Computed values

We ran HSE06 on r2SCAN geometries on a Ga atom (bonded to 4 O; 3.40 Å from the defect) at an O vacancy holding one H (charge +1; as H on metal; the missing O was bonded to 2 In and 1 Zn; nearest metals In at 2.0 Å, In at 2.2 Å, Zn at 2.6 Å, Ga at 3.4 Å and Ga at 3.6 Å) in amorphous form of InGaZnO$_4$ (remark: such values missed their lab check; a learned potential made the glass; includes a lasting rearrangement of the glass; the sign means little, as η is near 1) and found that its ⁷¹Ga quadrupole coupling C_Q (eQV_zz/h) is -15.3 MHz.